First-principles data

RbAgI2 (I-4m2), (100) surface, 4.5 Å film; r2SCAN meta-GGA; theoretical band gap 3.02 eV
orthorhombic Li2SiO3 (lithium metasilicate) (Cmc21), (110) surface, 9.3 Å film; PBEsol+D3(BJ); theoretical band gap 4.32 eV
beta-copper tetraborate, aluminum atom occupying a boron lattice site (site 2 of 2), 1 in 16; DFT (PBEsol); substitution energy 0.06 eV
monoclinic Ca3Mg2Ga (C2/m); r2SCAN meta-GGA; density of states within about 0.4 eV of the Fermi level 0.652 states/eV per atom